Computed values

Crystal	Space group	Method	Result
C19H16N2O2S	P-1, triclinic	r2SCAN+SOC	valence spin splitting 0.00 meV; valence spin splitting coefficient α 0.00 eV Å; conduction spin splitting 0.00 meV; conduction spin splitting coefficient α 0.00 eV Å
NbLi5O5	C2/m, monoclinic	r2SCAN+SOC	valence spin splitting 0.00 meV; valence spin splitting coefficient α 0.00 eV Å; conduction spin splitting 0.00 meV; conduction spin splitting coefficient α 0.00 eV Å
BiKTeO6	P312, trigonal	r2SCAN+SOC	valence spin splitting 7 meV; conduction spin splitting 0.00 meV
C21H15ClO	Cc, monoclinic	r2SCAN+SOC	valence spin splitting 0.00 meV; conduction spin splitting 0.00 meV
ZnPb2F6	P42/ncm, tetragonal	r2SCAN+SOC	valence spin splitting 0.00 meV; valence spin splitting coefficient α 0.00 eV Å; conduction spin splitting 0.00 meV; conduction spin splitting coefficient α 0.00 eV Å
CsBrF	I4/mmm, tetragonal	r2SCAN+SOC	valence spin splitting 0.00 meV; valence spin splitting coefficient α 0.00 eV Å; conduction spin splitting 0.00 meV; conduction spin splitting coefficient α 0.00 eV Å
ordered SrTe0.75S0.25	P2/c, monoclinic	r2SCAN+SOC	valence spin splitting 0.00 meV; valence spin splitting coefficient α 0.00 eV Å; conduction spin splitting 0.00 meV; conduction spin splitting coefficient α 0.00 eV Å
GaAuSe2	Cc, monoclinic	r2SCAN+SOC	valence spin splitting 12 meV; valence spin splitting coefficient α 0.25 eV Å; conduction spin splitting 33 meV
AlAgCs2Sb2	Ibam, orthorhombic	r2SCAN+SOC	valence spin splitting 0.00 meV; valence spin splitting coefficient α 0.00 eV Å; conduction spin splitting 0.00 meV; conduction spin splitting coefficient α 0.00 eV Å
AgBa2NaH6	Fm-3m, cubic	r2SCAN+SOC	valence spin splitting 0.00 meV; valence spin splitting coefficient α 0.00 eV Å; conduction spin splitting 0.00 meV; conduction spin splitting coefficient α 0.00 eV Å
BaBi2Al4O12	I4/m	r2SCAN+SOC	valence spin splitting 0.00 meV; valence spin splitting coefficient α 0.00 eV Å; conduction spin splitting 0.00 meV; conduction spin splitting coefficient α 0.00 eV Å
Tl2RbClF2	P21/m, monoclinic	r2SCAN+SOC	valence spin splitting 0.00 meV; valence spin splitting coefficient α 0.00 eV Å; conduction spin splitting 0.00 meV; conduction spin splitting coefficient α 0.00 eV Å